{"formula": "partially I-substituted Si(110):H (one H per top Si atom, 0.8 H nm⁻² exchanged for I)", "case": "1.25 nm² cell", "xc": "r2SCAN+rVV10", "remark": "from a provisional projection", "arithmetic mean of the I-Si ICOHP over added I atoms bonded to 1 Si [eV]": -5.08, "mean ICOBI per I–Si bond, added I with 1 Si neighbors": 0.91}